Calculations on HgZnTe2 [R3m] with LDA yield a lattice parameter a of 4.403 Å, a c lattice constant of 21.64 Å, a volumetric mass density of 7.147 g/cm3, an average nearest-neighbor distance of 2.654 Å and a shortest interatomic distance of 2.600 Å.
Calculations on a Re dopant on a Ta site in W2Ta intermetallic [No. 164] (1 in 9) with GGA-PBE yield a lattice parameter a of 4.543 Å, a c lattice constant of 2.786 Å, an average distance from the dopant site to its 8 nearest neighbors of 2.764 Å and a relative change in volume per atom of -0.746 %.
In experiments on Gd2O3 (Ia-3), the electron affinity is 2.5 eV. Calculations on hexagonal Gd2O3(0001) surface (5.8 Å film) with HSE06+D3(BJ) yield an E_vac − E_CBM of 2.08 eV.
Calculations on a Si dopant on a C site in scandium tantalum carbide (ScTaC2) [No. 166] (1 in 14) with MACE-MPA-0 (machine-learned potential) yield an energy of substitution of 2.82 eV.
Calculations on the (100) facet of ruthenium oxide (RuO2) [No. 136] (4.5 Å film) with SevenNet-l3i5 (machine-learned potential) yield a surface formation energy of 1.28 J m⁻².
With HSE06@PBE, we obtain for a sheet of Sn3S4Se2 [Cm] (2 layers) (remark: doubtful) an E_vac − E_CBM of 4.89 eV.
With GGA-PBEsol, we obtain for N substituting for O (next to 3 Cd and 1 Sn) in inverse spinel Cd2SnO4 [Imma] (1 in 16) (remark: doubtful: it includes the strain energy of another functional's geometry) an energy of substitution of 4.44 eV.
Calculations on ordered ZnS0.5Se0.5 [No. 156] with HSE06@PBE yield a calculated band gap of 2.63 eV.
Calculations on a Nb dopant on a Mo site in titanium molybdenum silicide (Ti3MoSi4) [No. 47] (under -1.5% of biaxial strain in the (010) plane (on the ordered crystal's own axes), 1 in 4) with GGA-PBEsol yield a lattice parameter a of 3.440 Å, a unit-cell parameter b of 4.412 Å, a c lattice constant of 7.399 Å, an average distance from the dopant site to its 12 nearest neighbors of 2.758 Å and a relative change in volume per atom of 0.266 %.
With WC, we obtain for hcp Cd(10-10) surface [No. 194] (12.7 Å film) (remark: doubtful) a N(E) within ~0.2 eV of EF of 0.383 states/eV per atom.
Calculations on a two-dimensional structure of SnSSe [No. 8] (2 layers) with r2SCAN+D3(BJ) (remark: doubtful) yield an E_vac − E_CBM of 5.14 eV.
With HSE06@PBE, we obtain for a (100) slab of SiO2 (about 10 Å thick) an ionization potential (IP) of 9.98 eV.
Calculations on a two-dimensional structure of vanadium bromide (VBr3) with PET-OMat-S (machine-learned potential) yield a ΔHf of -1.06 eV atom⁻¹.
With PBE+D3(BJ), we obtain for Au2WS4 [P-42m] a directional harmonic mean hole mass ⟨1/mh*⟩⁻¹ of 0.690 m_e, an isotropic shear modulus μ (Hill approximation) of 17.18 GPa, an E_Hill of 43.26 GPa, a C11 of 111.7 GPa and a C12 of 15.08 GPa.
With GGA-PBE, we obtain for the (10-10) facet of scandium hafnium silicide (ScHfSi) [No. 194] (12.1 Å film) a N(E) within ~0.2 eV of EF of 1.007 states/eV per atom.
With r²SCAN, we obtain for SnSi2Ge3(11-20) surface [No. 156] (8.1 Å film, hydrogen-capped) a γ (relative to bulk and molecular H2) of 0.195 J m⁻².
Calculations on a neutral missing N atom in B1 GaN (32-atom cell, Ga-rich) with LDA (remark: doubtful: it includes the strain energy of another functional's geometry) yield a defect formation enthalpy ΔHf of 1.64 eV.
Calculations on a neutral F vacancy (10-fold site) in SrCa2F6 [I4/mmm] (36-atom cell, from the pure elements) with r²SCAN yield a defect formation enthalpy ΔHf of 6.95 eV.
Calculations on SnHfZnMgO6 [No. 146] with TASK yield a directional harmonic mean hole mass ⟨1/mh*⟩⁻¹ of 2.405 m_e.
Calculations on CrB-type YGe(110) surface (12.0 Å film) with r²SCAN (remark: doubtful: it includes the strain energy of another functional's geometry) yield a surface formation energy of 1.63 J m⁻².
Calculations on a two-dimensional structure of ordered Sb2Se0.5Te2.5 [No. 12] (1 layer) with LDA yield a calculated smallest valence-to-conduction band gap at the same k-point of 0.856 eV.
With LDA, we obtain for a sheet of HfSSe [P3m1] (5 layers) (remark: doubtful) an E_vac − E_CBM of 5.35 eV.
With GGA-PBEsol, we obtain for hafnium manganese germanide (HfMnGe) [No. 189] a net magnetic moment μ of 0.69 μB per atom.
Calculations on TiTaAl4 intermetallic [No. 38] with PET-OMat-S (machine-learned potential) yield an average volume per atom of 16.0 Å³/atom.